Within PBE, CaBaSn2O6 in P4/mmm is found to have a B$_0$ of 140 GPa.
Within PW91, InGaAlN3 in Cmc21 is found to have an average electron effective mass of 0.18 m_0.
2H-SiGe was studied in PBE, where its lowest optical phonon frequency at Γ (imaginary shown as negative) equals 72.33 cm⁻¹.
Within MACE-MPA-0 (machine-learned potential), Cu$_6$S$_4$SeTe in P3m1, No. 156 is found to have a G$_H$ of 16.45 GPa, a Hill-averaged Young's modulus of 45.58 GPa, an elastic stiffness constant C$_{11}$ of 87.85 GPa, an elastic stiffness constant C$_{12}$ of 58.78 GPa, an elastic stiffness constant C$_{13}$ of 50.10 GPa and an elastic stiffness constant C$_{33}$ of 104.4 GPa.
Within PBE, CdZnSSe in Pmm2 (on the lattice of PbZnSSe) is found to have an average nearest-neighbor distance of 2.491 angstrom and an average distance from the Cd site to its 6 nearest neighbors of 3.063 angstrom.
Within PBE+U, LiMnF$_4$ in Pbcn, No. 60 is found to have a magnetization M of 0.67 Bohr magnetons per atom.
AuIn in P4/mmm, No. 123 was studied in PBE+D3(BJ), where its D(E) averaged from about 0.2 eV below to about 0.2 eV above E$_F$ equals 0.264 states/eV per atom and its average band velocity magnitude at E$_F$ equals 13.14 10⁵ m/s.
CdZnW$_2$O$_8$ in P2, No. 3 (+3% shear strain between [001] and [010]) was studied in HSE06@PBE, where its calculated E$_g$^dir equals 4.774 eV.